Calculated properties

Crystal & System & Method & Vertical IP [eV] & First adiabatic ionization energy [eV] \\
\hline
gaseous SiOF2 & name: difluorooxosilicon & PBE0-D3(BJ)//ωB97X-D3(BJ) & 12.08 & 11.48 \\